r2SCAN + spin-orbit coupling run on AlScO3 (No. 11), hole carriers finished: highest power factor over relaxation time (300 K) = 27 ×10¹⁰ W/(m K² s), highest power factor over relaxation time (600 K) = 42 ×10¹⁰ W/(m K² s), highest power factor over relaxation time (900 K) = 45 ×10¹⁰ W/(m K² s)
HSE06 + spin-orbit coupling run on Nb4Li2O11 (No. 15), hole carriers finished: highest power factor over relaxation time (300 K) = 11 ×10¹⁰ W/(m K² s), highest power factor over relaxation time (600 K) = 21 ×10¹⁰ W/(m K² s), highest power factor over relaxation time (900 K) = 24 ×10¹⁰ W/(m K² s)
HSE run on CsSmS2 (R-3m), holes finished: highest power factor over relaxation time (300 K) = 12 ×10¹⁰ W/(m K² s), highest power factor over relaxation time (600 K) = 38 ×10¹⁰ W/(m K² s), highest power factor over relaxation time (900 K) = 61 ×10¹⁰ W/(m K² s)
r2SCAN + spin-orbit coupling run on Be2SeS (No. 115), hole carriers finished: highest power factor over relaxation time (300 K) = 9.2 ×10¹⁰ W/(m K² s), highest power factor over relaxation time (600 K) = 34 ×10¹⁰ W/(m K² s), highest power factor over relaxation time (900 K) = 69 ×10¹⁰ W/(m K² s)
r2SCAN + spin-orbit coupling run on CuAg2PTe4 (No. 82), electrons as charge carriers (remark: The undoped crystal's own electrons and holes change the coefficient by 10 μV/K or more up to 10¹⁹ per cm³ at 300 K, up to 10²⁰ at 600 K and up to 10²⁰ at 900 K, and the second set's often at heavier doping and lower temperature too. Those values, of which some even have their sign reversed, hang on the overlap, and on giving electrons and holes the same relaxation time. r2SCAN can close a real gap. HSE06 gives these bands a gap of 0.37 eV) finished: highest power factor over relaxation time (300 K) = 4.6 ×10¹⁰ W/(m K² s), highest power factor over relaxation time (600 K) = 15 ×10¹⁰ W/(m K² s), highest power factor over relaxation time (900 K) = 22 ×10¹⁰ W/(m K² s)
r2SCAN + spin-orbit coupling run on In3CuP2Te2 (No. 115), electrons as charge carriers (remark: The undoped crystal's own electrons and holes change the coefficient by 10 μV/K or more up to 10¹⁸ per cm³ at 600 K and up to 10¹⁹ at 900 K, and the second set's often at heavier doping and lower temperature too. Those values hang on the gap, and on giving electrons and holes the same relaxation time. r2SCAN usually makes a gap too narrow. HSE06 gives these bands a gap of 0.66 eV) finished: highest power factor over relaxation time (with a coefficient of at least 100 microvolt per K, 300 K) = 0.79 ×10¹⁰ W/(m K² s), highest power factor over relaxation time (with a coefficient of at least 100 microvolt per K, 600 K) = 2.9 ×10¹⁰ W/(m K² s)
HSE06 + spin-orbit coupling run on Al2CS (No. 122), hole carriers finished: highest power factor over relaxation time (with a coefficient of at least 100 microvolt per K, 300 K) = 26 ×10¹⁰ W/(m K² s)
r2SCAN + spin-orbit coupling run on Li2CdSn (F-43m), electrons (remark: The undoped crystal's own electrons and holes change the coefficient by 10 μV/K or more up to 10²⁰ per cm³ at 300 K, up to 10²⁰ at 600 K and up to 10²¹ at 900 K, and the second set's often at heavier doping and lower temperature too. Those values, of which some even have their sign reversed, hang on the overlap, and on giving electrons and holes the same relaxation time. r2SCAN can close a real gap. HSE06 gives these bands no gap) finished: highest power factor over relaxation time (300 K) = 26 ×10¹⁰ W/(m K² s), highest power factor over relaxation time (600 K) = 83 ×10¹⁰ W/(m K² s), highest power factor over relaxation time (900 K) = 140 ×10¹⁰ W/(m K² s)